Calculated properties

With vdW-DF2, we obtain for WOCl4 on clean Rh(111) (coverage 1.01 per nm², reacted: split into WOCl2 (on Rh) and 2 × Cl (on Rh), 2 W-Cl bonds opened) (remark: the same calculation in r2SCAN+rVV10 missed its lab check; other products may be lower) a reactive adsorption energy E_ads vs. gas-phase adsorbate (more negative = stronger binding) of -2.63 eV.
Calculations on atomic N adsorbed on GaN(0001), with H on three in four of the top Ga atoms (coverage 0.95 per nm², reacted: NH2 (with H2 from the surface, on Ga)) with ωB97M-V//r²SCAN+rVV10 (remark: not checked against measurements; the slab has an unscreened polarization field; other products may be lower) yield a reactive adsorption energy E_ads vs. gas-phase adsorbate (more negative = stronger binding) of -4.81 eV.
Calculations on HBr on the bare RuO2(110) surface (coverage 0.85 per nm², reacted: split into Br (on Ru) and H (on O), 1 Br-H bond opened) with rev-vdW-DF2 (remark: the same calculation in r2SCAN+rVV10 missed its lab check) yield a reactive adsorption energy E_ads vs. gas-phase adsorbate (more negative = stronger binding) of -2.25 eV.
Calculations on CF2 adsorbed on InP(100)-(2×2), ending in P dimers with one H each (coverage 0.72 per nm², reacted: its C on 2 P, inserted into a surface bond, and in the surface 1 P-P bond opened) with rev-vdW-DF2//r²SCAN+rVV10 (remark: not checked against measurements; other products may be lower) yield a reactive adsorption energy E_ads vs. gas-phase adsorbate (more negative = stronger binding) of -2.13 eV.
Calculations on WOCl4 adsorbate on a clean CoSi2(111) substrate ending in a Si/Co/Si trilayer (coverage 0.91 per nm², reacted: split into WOCl2 (on Co and Si), Cl (on Si) and Cl (on Co and Si), 2 W-Cl bonds opened) with r²SCAN+rVV10 (remark: not checked against measurements; other products may be lower) yield a reactive adsorption energy E_ads vs. gas-phase adsorbate (more negative = stronger binding) of -3.91 eV.
Calculations on SiH2(NEt2)2 adsorbed on bare rutile SnO2(110) (coverage 0.58 per nm², reacted: its Si on 1 O, rearranged, and in the adsorbate 1 Si-H bond opened and 1 N-H bond formed) with rev-vdW-DF2//r²SCAN+rVV10 (remark: not checked against measurements; electrons probably enter the slab's conduction band, so it's sensitive to the cell and method; depends on the slab's thickness; other products may be lower) yield a reactive adsorption energy E_ads vs. gas-phase adsorbate (more negative = stronger binding) of -4.63 eV.
With r²SCAN+rVV10, we obtain for acetylacetone (enol) adsorbed on bare amorphous HfO2 (coverage 0.84 per nm², reacted: split into C5H7O2 (on Hf) and H (on O), 1 O-H bond opened) (remark: not checked against measurements; one small patch, and a learned potential made the glass; other products may be lower) a reactive adsorption energy E_ads vs. gas-phase adsorbate (more negative = stronger binding) of -2.79 eV.
Calculations on Si2H6 adsorbed on Ge(100)-(2×1) with one OH and one H per dimer, all OH on the same side of the row (coverage 0.78 per nm², reacted: split into SiOH3 (with OH from the surface, on Ge) and SiH4 (unbound), 1 Si-H and 1 Si-Si bonds opened and 1 Si-H bond formed) with ωB97M-V//r²SCAN+rVV10 (remark: not checked against measurements; other products may be lower) yield a reactive adsorption energy E_ads vs. gas-phase adsorbate (more negative = stronger binding) of -1.58 eV.
Calculations on acetic acid adsorbed on fluorinated rutile GeO2(110), with 5.6 terminal F and 5.6 bridging F per nm² (coverage 0.93 per nm², reacted: split into C2H4OF (with F from the surface, unbound) and O (on Ge), 1 C-O bond opened) with r²SCAN+rVV10 (remark: not checked against measurements; depends on the slab's thickness; other products may be lower) yield a reactive adsorption energy E_ads vs. gas-phase adsorbate (more negative = stronger binding) of -0.89 eV.
With rev-vdW-DF2//r²SCAN+rVV10, we obtain for Cl2 on hydroxylated wurtzite-phase ZnO(0001) carrying 5.6 μ-OH groups per nm² (coverage 0.92 per nm², reacted: split into Cl (on Zn) and Cl (on O and Zn), 1 Cl-Cl bond opened) (remark: not checked against measurements; the slab has an unscreened polarization field; other products may be lower) a reactive adsorption energy E_ads vs. gas-phase adsorbate (more negative = stronger binding) of -2.00 eV.
Calculations on SiH3Cl/m-ZrO2(-111) (clean surface) (coverage 0.75 per nm², reacted: split into SiH3 (on O) and Cl (on Zr), 1 Si-Cl bond opened) with HSE06-D3//r²SCAN+rVV10 (remark: not checked against measurements; other products may be lower) yield a reactive adsorption energy E_ads vs. gas-phase adsorbate (more negative = stronger binding) of -2.43 eV.
With ωB97M-V//r²SCAN+rVV10, we obtain for MoCl5/bixbyite-In2O3(111) (clean surface) (coverage 0.56 per nm², reacted: split into MoOCl3 (with O from the surface, on In and O) and 2 × Cl (on In), 2 Mo-Cl bonds opened) (remark: not checked against measurements; other products may be lower) a reactive adsorption energy E_ads vs. gas-phase adsorbate (more negative = stronger binding) of -6.38 eV.
Calculations on H2O2 adsorbed on bare hexagonal La2O3(0001) (coverage 0.83 per nm², reacted: split into 2 × OH (on La), 1 O-O bond opened) with ωB97M-V//r²SCAN+rVV10 (remark: other products may be lower) yield a reactive adsorption energy E_ads vs. gas-phase adsorbate (more negative = stronger binding) of -1.81 eV.
Calculations on acetylacetone (enol) adsorbed on hydroxylated α-Al2O3(1-102), with 4.1 terminal OH and 4.1 bridging OH per nm² (coverage 0.82 per nm², reacted: split into C5H7O2 (on Al) and H (on O), 1 O-H bond opened) with HSE06-D3//r²SCAN+rVV10 (remark: not checked against measurements; other products may be lower) yield a reactive adsorption energy E_ads vs. gas-phase adsorbate (more negative = stronger binding) of -1.79 eV.
With ωB97M-V//r²SCAN+rVV10, we obtain for acetic acid adsorbed on bare β-Si3N4(10-10) (coverage 0.76 per nm², reacted: split into C2H3O2 (on Si) and H (on N), 1 O-H bond opened) (remark: not checked against measurements; other products may be lower) a reactive adsorption energy E_ads vs. gas-phase adsorbate (more negative = stronger binding) of -5.78 eV.